DFT results

Crystal & Space group & Functional & Remark & Result \\
\hline
CaLaAuGa & F4̄3m & r2SCAN & - & imaginary part of the dielectric constant due to interband transitions at 0.5 eV 40; imaginary part of the dielectric constant due to interband transitions at 0.75 eV 29; imaginary part of the dielectric constant due to interband transitions at 1 eV 24; imaginary part of the dielectric constant due to interband transitions at 1.25 eV 18; imaginary part of the dielectric constant due to interband transitions at 1.5 eV 18; imaginary part of the dielectric constant due to interband transitions at 2 eV 21 \\
fluorite-type AuGa₂ & - & r2SCAN & - & average net Bader charge per Au atom -1.14 e; average net Bader charge per Ga atom 0.57 e \\
C22H30N4O6 & P-1 & r2SCAN+rVV10 & - & VB1–VB2 splitting 0.86 eV \\
AuF & I4₁/amd & r2SCAN + spin-orbit coupling & - & energy separation of the spin-split valence bands 0.00 meV; k-linear spin-splitting coefficient of the valence band 0.00 eV Å; SOC-induced conduction-band spin splitting 0.00 meV; spin-splitting parameter α of the conduction band 0.00 eV Å \\
BaScPt₂Zn & I4̄m2 & r2SCAN & - & d_NN(Pt–Zn) 2.68 Å; d_NN(Sc–Pt) 2.68 Å; d_NN(Ba–Pt) 3.35 Å \\
BaSrCu₃CmO₇ & Pmm2 & r2SCAN & - & total moment μ_tot 0.00 μB per formula unit \\
Rb₂VCl₄F₂ & C2/m & r2SCAN+U+rVV10 & - & Rb 4p electron count per atom (filled states) 6.0; Rb 4p-band center vs. VBM (occupied states) -8.57 eV; V 3d electron count per atom (filled states) 3.0; V 3d-band center vs. VBM (occupied states) -2.93 eV; Cl 3p electron count per atom (filled states) 5.5; Cl 3p-band center vs. VBM (occupied states) -1.49 eV \\
TiMn₃Rh₄ & P4/mmm & r2SCAN & - & Ti 3d electron count per atom (filled states) 2.7; occupied Ti 3d band center relative to the Fermi level -2.82 eV; Mn 3d electron count per atom (filled states) 5.5; occupied Mn 3d band center relative to the Fermi level -2.61 eV; Rh 4d electron count per atom (filled states) 8.4; occupied Rh 4d band center relative to the Fermi level -2.73 eV \\
Ta5FeRu4 & P4/mmm & r2SCAN & - & density of states at the Fermi energy including spin-orbit interaction 0.58 per eV per atom; cohesive energy with SOC 6.98 eV atom⁻¹ \\
Ca₂RuN₂ & C2/m & r2SCAN & - & average net Bader charge per Ca atom 1.42 e; average net Bader charge per Ru atom 0.19 e; average net Bader charge per N atom -1.51 e \\
CaBiCrO₅ & Pbca & r2SCAN+U & - & absolute difference between majority- and minority-spin VBM energies 1.87 eV; energy of the other spin channel's band edge above the conduction band minimum 0.89 eV \\
Mg2Co3Ni & R-3m & r2SCAN & metallic, and in good metals electrons carry most of the heat & K/μ 2.18; v_l 5.77 km/s; S-wave velocity V_S 3.08 km/s; v_m 3.44 km/s; Debye temp. 433 K; minimum phonon thermal conductivity 1.2 W/m-K \\